non-crystalline In–Ga–Zn oxide with [In]:[Ga]:[Zn] = 5:1:3, In atom (bonded to 6 O at 2.11 to 2.40 Å) (the lower in coupling of 2 such), defect-free quenched configuration #1 | HSE06 on r2SCAN geometries (remark: such values missed their lab check, which had only other elements; a learned potential made the glass; the sign means little, as η is near 1) | ¹¹⁵In nuclear quadrupole coupling constant (C_Q) 51 MHz
m-hafnium dioxide, Fe incorporated on the Hf sublattice (Fe_Hf), charge -2, spin 2, about C1 symmetry, nucleus: Fe with 6 O at 2.09 to 2.32 Å, part of the defect and with the most spin | HSE06 | site spin magnetisation (Voronoi-cell integration) 3.737 electrons | s-projected spin magnetization within the atom's PAW sphere 0.014 electrons | spin-up minus spin-down p occupation in the atom's PAW sphere 0.016 electrons | d-orbital spin population in the atom's PAW sphere 3.661 electrons
clean (0001) facet of Ru, HfI4 adsorbed on a full inhibitor layer of (dimethylamino)trimethylsilane (bound by SiMe3(NMe2) → SiC5H14N* + ½ H2; 1.9 per nm²), less one molecule per cell,, 1.57 nm² supercell, gas pressure 10 Pa | transition-state theory on r2SCAN+rVV10 (remark: not checked against measurements; with estimated vibrations) | log10 of the equilibrium fractional coverage by the intact molecule at 250 °C, ignoring reactions 0.0
zinc-blende gallium(III) arsenide, Ga-on-As antisite (Ga_As), charge -1, spin 1/2, about C3v symmetry, nucleus: Ga with 3 As at 2.45 to 2.46 Å and 1 Ga at 2.55 Å, 2.55 Å from the atom with the most spin | r2SCAN on HSE06 geometries (remark: the isotropic part lacks core polarization; in a test radical the isotropic part was over 25% off the all-electron value) | ⁶⁹Ga isotropic hyperfine coupling 453 MHz | Ga-69 dipolar hyperfine constant A_dip (A∥ = A_iso + 2A_dip) 66.2 MHz
the gas-phase dissociation RhCp(CO)(CNMe)⁻ → RhCp(CO)⁻ + CNMe, CNMe: methyl isocyanide | ωB97M-V//ωB97X-D3(BJ) (remark: not checked against measurements) | ΔE_diss(0 K) 0.82 eV
O vacancy near the SiO2/Si0.75Ge0.25(001) interface, Si0.75Ge0.25 coherently strained to Si, 2.0 Å into the amorphous SiO2 from interface 1, total charge 0, reaction: Si-Si + H2O → Si-OH + H-Si | RPBE + transition-state theory with a kT/h prefactor (remark: one path at one site in one model; not checked against measurements) | base-10 logarithm of the zero-point-corrected forward rate in s⁻¹ at 125 °C 0.5 | base-10 logarithm of the zero-point-corrected forward rate in s⁻¹ at 400 °C 5.8 | log10(k_rev/s⁻¹) with zero-point energy correction at 125 °C -10.0 | log10(k_rev/s⁻¹) with zero-point energy correction at 400 °C -0.4
fluorite-type nickel disilicide, Si-on-Ni antisite (Si_Ni) | r2SCAN (remark: not checked against measurements) | relaxation volume 9.7 Å^3 | strain derivative of the formation energy under tensile biaxial strain in the (001) plane -60 meV/% | dE_f/dε (uniaxial stress ∥ [100], tensile ε > 0) -18 meV/%
amorphous In-Ga-Zn oxide (In:Ga:Zn = 10:1:1), O atom (bonded to 2 In, 1 Ga and 1 Zn; 3.58 Å from the defect) at an O vacancy holding one H (charge +1; as H on metal; the missing O was bonded to 2 In, 1 Ga and 1 Zn; nearest metals In at 2.1 Å, Zn at 2.2 Å, In at 2.2 Å, Ga at 2.4 Å and In at 3.6 Å) | r2SCAN (remark: not checked against measurements; a learned potential made the glass; without the cell's charged background, about 0.2 eV higher per unit of positive charge; with the core hole its sign may differ) | initial-state oxygen 1s core-electron binding energy minus its mean value in the film without defects 0.20 eV | O 1s binding energy shift in the initial-state approximation, relative to the same atom without the defect 0.08 eV
Gd-substituted wurtzite Al0.83Sc0.17N (12.5% cation-site substitution), cell and ions relaxed to zero stress, one Al34Sc8Gd6N48 SQS cell, single ferroelectric domain | r2SCAN+rVV10 (remark: this method missed its lab check) | piezoelectric charge constant d33 15.7 pm/V | piezoelectric charge constant d31 -6.2 pm/V | piezoelectric charge constant d15 -3.5 pm/V | clamped-film piezoelectric coefficient d33,f along c 9.16 pm/V
SrPt5 (P6/mmm), r2SCAN structure | HSE06 + Boltzmann transport with a constant mean free path (remark: not checked against measurements) | orbital MR (B ⊥ I, Bλ = 100 T nm, three-axis average) 2.5 % | orbital MR (B ⊥ I, Bλ = 1000 T nm, three-axis average) 50 % | longitudinal orbital MR (three-axis average, field × mean free path = 100 T nm) 1.0 % | longitudinal orbital MR (three-axis average, field × mean free path = 1000 T nm) 12 %
T-phase (P42/nmc) Hf0.5Zr0.5O2 (001) film with 6 layers of metal ions and vacuum on both sides, indices based on a 3.6 × 3.6 × 5.2 Å unit cell, alternating Hf/Zr layers, 2 NH substituted for O per 26 Å² on each side | r2SCAN+rVV10 (remark: not checked against measurements; it may have no barrier to the lower form; only metastable) | γ_surf (mean of both faces, relative to the crystal and free NH3 and H2O at 0 K) 3.12 J/m2 | excess energy over the bulk monoclinic (P21/c) polymorph and free NH3 and H2O molecules at 0 K 926.2 meV per cation | reaction energy relative to the bare film per O replaced by NH, with NH3 consumed and H2O released (negative if favorable) 1.133 eV | ΔE above the lowest-energy configuration found for the same film 17 meV per cation
alpha-Al2O3 (R-3c), As on Al's site, charge -1, spin 1/2, about C3 symmetry, nucleus: Al with 6 O at 1.85 to 1.99 Å, 4.63 Å from the atom with the most spin, mean of 3 alike | HSE06 (remark: the isotropic part lacks core polarization) | ²⁷Al principal hyperfine constant Aii (smallest in magnitude) 2.51 MHz | intermediate-magnitude principal component of A(²⁷Al) 2.64 MHz | largest-magnitude principal component of A(²⁷Al) 3.79 MHz
In3AlAs4 (P-43m), P on Al's site, an ordered alloy | r2SCAN+rVV10 | P–As nearest-neighbour bond length for charge 0 2.37 angstrom | displacement of P from the lattice site in charge state 0 1.39 angstrom
SiH3OC(CF3)(CHC(CF3)(O)) adsorbate on Cu(111) | RPBE//rev-vdW-DF2 (remark: the same calculation in rev-vdW-DF2 missed its lab check) | adsorption energy E_ads (negative = bound) 1.41 eV | formation energy w.r.t. H2O(g), CH4(g), SiH4(g), HF(g) and H2(g) 12.72 eV
gas-phase dissociative ionization e⁻ + HfCl3(NMe2) → HfCl2(NMe2)⁺ + Cl + 2 e⁻ | ωB97M-V//ωB97X-D3(BJ) (remark: not checked against measurements) | minimum energy thermochemically required for the reaction at 0 K 12.12 eV
gaseous bis(ethylcyclopentadienyl)magnesium (Mg(EtCp)2), C atom (bonded to 3 C and Mg; one of 2 alike), isolated molecular species | r2SCAN ΔSCF on r2SCAN+rVV10 geometries (remark: its lab check passed, but lacked some of these elements) | C 1s core ionization energy (vacuum-level reference, calibrated using one measured peak) 289.80 eV | ΔBE(C 1s) vs. gas-phase CH4 (reference C bonded to 4 H) -1.04 eV | C 1s BE shift, initial-state part (reference: C bonded to 4 H in gas-phase CH4) 0.60 eV | final-state contribution to the C 1s core-level shift relative to C bonded to 4 H in gas-phase CH4 -1.64 eV
Pt_Si defect in the terminating Si plane of the C54 TiSi2(111) surface, a < b < c setting | RPBE on rescaled rev-vdW-DF2 geometries (remark: the same calculation in rev-vdW-DF2 missed its lab check on pure metals; the clean surface is partly reconstructed; metastable, as the impurity lies lower away from the site) | substitutional energy of Pt at the Si site (μ_Pt and μ_Si from the pure solids) 0.02 eV | impurity segregation energy, E(this site) − E(same site type 4.4 Å deep) -0.19 eV
the gas-phase dissociative ionization e⁻ + RuCl2(OH) → RuCl2 + OH⁺ + 2 e⁻ | B2GP-PLYP-D3(BJ)//ωB97X-D3(BJ) (remark: not checked against measurements; a ground state's spin is unsure) | minimum energy thermochemically required for the reaction at 0 K 15.40 eV
gaseous SnEt4, name: tetraethyltin | ωB97M-V without VV10//ωB97X-D3(BJ) | dipole moment μ 0.01 D
V_O in amorphous In-Ga-Zn-O (In:Ga:Zn = 1:2:1 at. ratio), structure 2, 171 atoms per cell | HISS (remark: a learned potential made the glass; not checked against measurements; corrected for the glass's own relaxation) | depth of the thermodynamic transition level ε(+2/0) below the CBM, using the most stable site for each charge 0.04 eV
V- and N-doped o-ZrO2 (Pca2₁), V on 12.5% of cation sites and N on 6.25% of anion sites, fully relaxed, one Zr28V4O60N4 special quasirandom structure (SQS), single-domain, x_1 along the long axis and x_3 along P, with P referenced to fluorite | PBEsol (remark: not checked against measurements; a more distorted form of the stress-free polar phase is lower) | piezoelectric coefficient e33 -1.61 C/m2 | piezoelectric coefficient e31 -2.09 C/m2 | piezoelectric coefficient e32 -1.61 C/m2 | piezoelectric coefficient e15 -0.30 C/m2 | piezoelectric coefficient e24 0.83 C/m2
methylated amorphous SiO2 with 2.8 Si-CH3/nm² and 1.4 OH/nm² (model of SiOCH), SiHCl3 adsorbed, 1.45 nm² periodic slab model | transition-state theory on r2SCAN+rVV10 (remark: not checked against measurements; one patch of a glass that a learned potential made; the slab may have a lower form) | activation energy of non-dissociative desorption at 250 °C (Arrhenius) 0.38 eV | log10 of the prefactor of molecular desorption in s⁻¹ at 250 °C 15.9 | log10(k_des/s⁻¹) for molecular desorption at 150 °C 11.3 | log10(k_des/s⁻¹) for molecular desorption at 250 °C 12.2 | log10(k_des/s⁻¹) for molecular desorption at 350 °C 12.8
hexagonal SrNi2Ge (P63/mmc) | r2SCAN + Boltzmann transport (remark: this method missed its lab check) | ρa(295 K), phonon-limited 7.75 uOhm cm | ρph along the c axis at 295 K 118 uOhm cm | direction-averaged phonon-limited resistivity at 295 K 11.3 uOhm cm
non-crystalline In–Ga–Zn oxide with [In]:[Ga]:[Zn] = 2:1:2, In atom (neighbours O at 2.02, 2.03, 2.14 and 2.22 Å; nearest metal Zn at 2.97 Å; 2.06 Å from the defect) at an O vacancy (charge +1; the missing O was bonded to 1 In, 1 Ga and 1 Zn; nearest metals Ga at 1.7 Å, Zn at 1.9 Å, In at 2.1 Å, Zn at 3.3 Å and In at 3.4 Å) | HSE06 on r2SCAN geometries (remark: a learned potential made the glass; this form is never the stable one in HSE06) | s-projected atomic spin population (PAW sphere) 0.022 electrons | on-site p spin magnetisation within the PAW radius 0.026 electrons | d-projected spin population within the atomic PAW sphere 0.011 electrons
single gas-phase pair of neutral Ne and Fe atoms, lowest state found, head-on (180° c.m. scattering), c.m. energies | scalar-relativistic r2SCAN (remark: not checked against measurements) | minimum interatomic separation R_min in a collision at 1000 eV 0.404 angstrom | minimum interatomic separation R_min in a collision at 3000 eV 0.2576 angstrom
BN (F-43m), H on N's site, charge +1, 1 unpaired electron, no free-carrier scattering | PBEsol (partly with r2SCAN force constants) + T-matrix and Boltzmann transport (remark: the same calculation in r2SCAN missed its lab check on dopants that give free carriers; the defect's scattering is probably a little low; leaves out scattering by the defect's spin or reorientation; from a small supercell, whose images affect the defect strongly) | lattice thermal conductivity at room temperature for a defect concentration of 1 × 10¹⁷ cm⁻³ 865 W m-1 K-1 | κph (T = 300 K, n_def = 1 × 10¹⁸ cm⁻³) 834 W m-1 K-1 | lattice thermal conductivity κl (300 K, 1e19 defects/cm³) 652 W m-1 K-1 | phonon thermal conductivity at room temperature and a defect density of 1 × 10²⁰ cm⁻³ 300 W m-1 K-1 | phonon heat conductivity for 1 × 10²¹ defects per cubic centimeter at room temperature 94.6 W m-1 K-1
bare Si(100), with buckled dimers (p(2×2)), reaction InMe3 → InMe2* + Me* (dissociative adsorption), computational cell spanning 1.18 nm^2 | rev-vdW-DF2//r2SCAN+rVV10 (remark: not checked against measurements) | reaction energy relative to the separated reactants -2.89 eV | reaction energy (from the separated reactants to the product, at the best site found) -3.08 eV
cubic ruthenium monosilicide (Pm-3m), off-center O on the Ru site | RPBE (remark: not checked against measurements) | defect formation energy relative to the lowest-energy O site at the Ru-rich limit where a native defect becomes spontaneous 0.00 eV | defect formation energy relative to the lowest-energy O site at the Si-rich limit where a native defect becomes spontaneous 0.00 eV | formation energy relative to the most stable O site, at the midpoint of the chemical potential range 0.00 eV
fluorine interstitial (F_i) in amorphous In-Zn oxide with In:Zn = 1:3, Fermi energy at EC, chemical potential set by ½F2 | r2SCAN (remark: a learned potential made the glass; not checked against measurements) | std. dev. of formation energy over sites, q = -1 0.20 eV
MgO (Fm-3m), Hg on Mg's site, in its lowest form at each charge | HSE06 (remark: not checked against measurements) | V_rel (q = +2, EF = VBM) 11.3 Å^3 | defect relaxation volume in charge state +2 at EF = E_CBM 32.0 Å^3
MnP-type PdSi(010) with a flat, clean surface, primitive surface cell | r2SCAN + Boltzmann transport (remark: this method missed its lab check on pure metals) | drift-momentum loss fraction 1 − p on electron scattering (specular = 0) 0.465 | ⟨Δρ·d⟩ per surface, average over current directions, thick film 10.68 μΩ cm nm | one surface's contribution to (ρ − ρ0)d in a thick film with current along [100] 8.10 μΩ cm nm | one surface's contribution to (ρ − ρ0)d in a thick film with current along [001] 13.27 μΩ cm nm | unrelaxed 1 − p, with p the Fuchs specularity parameter (0 for specular reflection) 0.456 | dρ/d(1/t) per surface in the thick-film limit for specularity parameter p = 0 22.99 μΩ cm nm
LaF3(0001), reaction La(OiPr)* + 2 F* → La vacancy + LaF2(OiPr)(g) at a top La atom (originally bonded to 9 F), in-plane supercell area: 1.33 nm2 | r2SCAN+rVV10 (remark: not checked against measurements) | energy to desorb the etch product 6.58 eV